First-principles data

We ran Stillinger-Weber (force field) on Cd3Hg5S4Se4 [P3m1] and found that its elastic constant C44 is 23.18 GPa, its Poisson's ratio (Hill average) is 0.307, its longitudinal speed of sound in a polycrystal is 3.655 km/s, its transverse speed of sound in a polycrystal is 1.928 km/s and its elastic Debye temperature is 215.4 K.
When chalcopyrite zinc silicon arsenide (+2.4% axial strain in the [001] direction) is calculated with DFT-r2SCAN, the hole mass (harmonic mean over directions) is 0.183 m_e, the energy relative to the unstrained cell is 3.167 meV/atom and the uniaxial stress, positive in tension is 2.068 GPa.
When Nb8 Si1 [I4/mmm] is calculated with DFT-PBEsol, the energy of formation is -0.13 eV/atom.
We ran r2SCAN+rVV10 on tin diselenide (SnSe₂) [P6₃/mmc] (remark: doubtful: it includes the strain energy of another functional's geometry) and found that its energy of formation is -0.18 eV/atom. Experimentally, SnSe2 (P-3m1) has a formation enthalpy of -124.7 kJ/mol (298 K).